Calculated properties

Within r²SCAN+rVV10, C28H8F10S4 (#2) is found to have a second-order elastic constant C44 of 7.1 GPa, a second-order elastic constant C55 of 13.3 GPa, a second-order elastic constant C66 of 7.8 GPa, a second-order elastic constant C14 of 2.1 GPa, a second-order elastic constant C15 of 2.8 GPa and a second-order elastic constant C16 of -3.5 GPa.
Ca4Mn2O7 (Cmce) was studied in r²SCAN+U, where its second-order elastic constant C11 equals 257 GPa, its second-order elastic constant C12 equals 90.6 GPa, its second-order elastic constant C13 equals 83.9 GPa, its second-order elastic constant C22 equals 137 GPa, its second-order elastic constant C23 equals 87.7 GPa and its second-order elastic constant C33 equals 162 GPa.
Cu2CrS4 (#111) was studied in r²SCAN+rVV10, where its second-order elastic constant C11 equals 119 GPa, its second-order elastic constant C12 equals 18.1 GPa, its second-order elastic constant C13 equals 9.4 GPa, its second-order elastic constant C33 equals 34.5 GPa, its second-order elastic constant C44 equals 8.4 GPa and its second-order elastic constant C66 equals 19.9 GPa.
Ta3RuN (#63) was studied in r2SCAN (remark: elastically unstable), where its second-order elastic constant C11 equals 449 GPa, its second-order elastic constant C12 equals 209 GPa, its second-order elastic constant C13 equals 180 GPa, its second-order elastic constant C22 equals 388 GPa, its second-order elastic constant C23 equals 216 GPa and its second-order elastic constant C33 equals 469 GPa.
SrRu2Si2 (#70) was studied in r2SCAN, where its second-order elastic constant C44 equals 55.6 GPa, its second-order elastic constant C55 equals 66.5 GPa and its second-order elastic constant C66 equals 50.5 GPa.
Ca3Fe2Si4O14 (#15) was studied in r²SCAN+U, where its second-order elastic constant C44 equals 28.3 GPa, its second-order elastic constant C55 equals 63.8 GPa, its second-order elastic constant C66 equals 51.9 GPa, its second-order elastic constant C15 equals 4.1 GPa, its second-order elastic constant C25 equals 11.1 GPa and its second-order elastic constant C35 equals 6.2 GPa.
ZrTiTe (#62) was studied in r2SCAN, where its second-order elastic constant C11 equals 201 GPa, its second-order elastic constant C12 equals 111 GPa, its second-order elastic constant C13 equals 68.5 GPa, its second-order elastic constant C22 equals 178 GPa, its second-order elastic constant C23 equals 85.5 GPa and its second-order elastic constant C33 equals 213 GPa.
CaIr2Si2 (#129) was studied in r2SCAN, where its second-order elastic constant C11 equals 233 GPa, its second-order elastic constant C12 equals 140 GPa, its second-order elastic constant C13 equals 130 GPa, its second-order elastic constant C33 equals 222 GPa, its second-order elastic constant C44 equals 54.1 GPa and its second-order elastic constant C66 equals 79.5 GPa.
V2O5 (#63) was studied in r²SCAN+rVV10 (remark: elastically unstable), where its second-order elastic constant C11 equals 215 GPa, its second-order elastic constant C12 equals 12.9 GPa, its second-order elastic constant C13 equals 113 GPa, its second-order elastic constant C22 equals 26.1 GPa, its second-order elastic constant C23 equals 6.6 GPa and its second-order elastic constant C33 equals 169 GPa.
Within r²SCAN+U, MnCrV4O12 (P1) is found to have a second-order elastic constant C11 of 109 GPa, a second-order elastic constant C12 of 48.7 GPa, a second-order elastic constant C13 of 49.9 GPa, a second-order elastic constant C22 of 133 GPa, a second-order elastic constant C23 of 32.3 GPa and a second-order elastic constant C33 of 120 GPa.
Within r2SCAN, Ag3VO4 (#31) (remark: elastically unstable) is found to have a second-order elastic constant C44 of 3.6 GPa, a second-order elastic constant C55 of -1.9 GPa and a second-order elastic constant C66 of 1.7 GPa.
Within r2SCAN, VW14Mo (#65) is found to have a second-order elastic constant C11 of 537 GPa, a second-order elastic constant C12 of 198 GPa, a second-order elastic constant C13 of 197 GPa, a second-order elastic constant C22 of 511 GPa, a second-order elastic constant C23 of 224 GPa and a second-order elastic constant C33 of 507 GPa.
Within r²SCAN+rVV10, Tl2ZrS3 (P21/m) is found to have a second-order elastic constant C46 of -9.7 GPa.
Within r2SCAN, Pt4AlSi3 (#6) is found to have a second-order elastic constant C46 of 5.3 GPa.
Au3ZnGa2 (#59) was studied in r2SCAN, where its second-order elastic constant C44 equals 47.0 GPa, its second-order elastic constant C55 equals 48.2 GPa and its second-order elastic constant C66 equals 45.2 GPa.
Ti3Ru4In (#166) was studied in r2SCAN, where its second-order elastic constant C11 equals 341 GPa, its second-order elastic constant C12 equals 155 GPa, its second-order elastic constant C13 equals 159 GPa, its second-order elastic constant C33 equals 322 GPa, its second-order elastic constant C44 equals 109 GPa and its second-order elastic constant C14 equals 8.6 GPa.
Au2InAl2 (#194) was studied in r2SCAN, where its second-order elastic constant C11 equals 127 GPa, its second-order elastic constant C12 equals 99.4 GPa, its second-order elastic constant C13 equals 76.0 GPa, its second-order elastic constant C33 equals 163 GPa and its second-order elastic constant C44 equals 47.1 GPa.
Within r2SCAN, ScNiGe2 (#71) is found to have a second-order elastic constant C44 of 60.3 GPa, a second-order elastic constant C55 of 34.4 GPa and a second-order elastic constant C66 of 56.7 GPa.
Within r2SCAN, BaLaF6 (#2) is found to have a second-order elastic constant C45 of 5.1 GPa, a second-order elastic constant C46 of 2.5 GPa and a second-order elastic constant C56 of 0.1 GPa.
BaBi2Al4O12 (I4/m) was studied in r2SCAN, where its second-order elastic constant C16 equals 28.5 GPa.
Within r²SCAN+rVV10, La3ScSb2 (#71) is found to have a second-order elastic constant C44 of 28.7 GPa, a second-order elastic constant C55 of 23.1 GPa and a second-order elastic constant C66 of 47.9 GPa.
Within r2SCAN, Ni2PtAl (#123) is found to have a second-order elastic constant C11 of 302 GPa, a second-order elastic constant C12 of 184 GPa, a second-order elastic constant C13 of 162 GPa, a second-order elastic constant C33 of 311 GPa, a second-order elastic constant C44 of 144 GPa and a second-order elastic constant C66 of 137 GPa.
Within r2SCAN, Y4ZnGe3 (#25) is found to have a second-order elastic constant C44 of 51.5 GPa, a second-order elastic constant C55 of 42.3 GPa and a second-order elastic constant C66 of 84.1 GPa.
SrZn11 (#141) was studied in r2SCAN, where its second-order elastic constant C11 equals 162 GPa, its second-order elastic constant C12 equals 40.6 GPa, its second-order elastic constant C13 equals 41.2 GPa, its second-order elastic constant C33 equals 164 GPa, its second-order elastic constant C44 equals 59.0 GPa and its second-order elastic constant C66 equals 52.2 GPa.
Zn3Ga2Se6 (#146) was studied in r2SCAN, where its second-order elastic constant C11 equals 78.0 GPa, its second-order elastic constant C12 equals 30.7 GPa, its second-order elastic constant C13 equals 23.0 GPa, its second-order elastic constant C33 equals 108 GPa, its second-order elastic constant C44 equals 23.8 GPa and its second-order elastic constant C14 equals 0.1 GPa.
Within r2SCAN, Nb4Ga2C (#227) is found to have a second-order elastic constant C11 of 381 GPa, a second-order elastic constant C12 of 116 GPa and a second-order elastic constant C44 of 98.2 GPa.
Zr2TiTe6 (#12) was studied in r²SCAN+rVV10, where its second-order elastic constant C11 equals 36.9 GPa, its second-order elastic constant C12 equals 17.4 GPa, its second-order elastic constant C13 equals 15.0 GPa, its second-order elastic constant C22 equals 77.0 GPa, its second-order elastic constant C23 equals 11.8 GPa and its second-order elastic constant C33 equals 69.7 GPa.
Lu2Ni2In (#65) was studied in r2SCAN, where its second-order elastic constant C44 equals 48.6 GPa, its second-order elastic constant C55 equals 60.0 GPa and its second-order elastic constant C66 equals 64.4 GPa.
La5BiAs4 (#166) was studied in r²SCAN+rVV10, where its second-order elastic constant C11 equals 115 GPa, its second-order elastic constant C12 equals 35.9 GPa, its second-order elastic constant C13 equals 49.3 GPa, its second-order elastic constant C33 equals 106 GPa, its second-order elastic constant C44 equals 55.0 GPa and its second-order elastic constant C14 equals 18.3 GPa.
Ca2ScHfSb4 (P2/m) was studied in r²SCAN+rVV10, where its second-order elastic constant C46 equals 20.4 GPa.
Within r2SCAN, Ca2NiC2 (#15) is found to have a second-order elastic constant C46 of -10.5 GPa.
Within r2SCAN, Hf6ZnBi2 (P-62m) is found to have a second-order elastic constant C11 of 202 GPa, a second-order elastic constant C12 of 87.5 GPa, a second-order elastic constant C13 of 77.5 GPa, a second-order elastic constant C33 of 159 GPa and a second-order elastic constant C44 of 71.6 GPa.